First-principles data

Formula  Symmetry  System  Theory  Remark  Result
Cd4SbB3O10  Cm  -3% biaxial strain in the (010) plane  PBE  -  lattice constant a 7.792 Å; b-axis lattice constant 16.63 Å; cell parameter along the c axis 3.466 Å; crystallographic density Dx 5.742 g/cm3; ⟨dNN⟩ 1.647 Å; minimum first-shell coordination distance d_min of O 1.379 Å
InI (indium(I) iodide)  -  2D form, +1% uniaxial strain in its plane, at right angles to a shortest lattice vector  LDA  -  IP 4.79 eV
TiTa₈AlC₆  P6̄m2  +1.2% biaxial strain in the (0001) plane  PBEsol  -  magnetic moment per atom 0.02 μB/atom
LaYLu₂O₆  Pm  -  RPBE  doubtful: it includes the strain energy of another functional's geometry  formation enthalpy -3.23 eV/atom
Re2VS4Se2  -  sheet, +4% biaxial strain in its plane  PBEsol  doubtful  work function Φ 4.35 eV
ordered Sn₀.₇₅Si₀.₂₅O₂  P2/m  -  PBEsol  -  volume per atom 11.1 A^3/atom
Al2PAs  R3m  -  PBE  -  elastic stiffness coefficient c13 37.31 GPa; elastic stiffness coefficient c33 149.4 GPa; elastic stiffness coefficient c44 38.27 GPa; νH 0.257; hardness (Vickers, empirical estimate) 6.544 GPa; speed of sound (longitudinal, polycrystalline) 6.649 km/s
Be₄ReGa  F4̄3m  +1% uniaxial strain along [111]  vdW-DF  -  theoretical energy gap 0.00 eV